Computed values

Task: estimate the HISS result for an O vacancy near the interface of amorphous ZrO2 on amorphous SiO2 (0.6 Å into the amorphous ZrO2 from interface 2, at a site bonded to 1 Si + 2 Zr) (remark: one site in one model; a metastable level in HSE06; a nearby site is lower; a lower state of another sort isn't counted; includes a wider rearrangement of the stack; the same calculation in HSE06 missed its lab check).
Answer: transition level above valence band of amorphous ZrO2 (+1/0) 3.19 eV

Q: What does HISS give for O_i near the a-ZrO2/a-Al2O3 interface (a-Al2O3 side, 2.6 Å from interface 2, nearest neighbors 2 Al and 1 O (q = +2), 3 Al (q = -2)) (remark: one site in one model; a metastable level in HSE06; the defect moves or rebonds away from this site; its depth differs with its charge; the same calculation in HSE06 missed its lab check)?
A: The transition level above valence band of amorphous ZrO2 (0/-1) is 2.71 eV.